Simulation summary

[r2SCAN+U] Rb3Ni3PtO8 (space group C2/m): volume per atom = 13.6 Å3/atom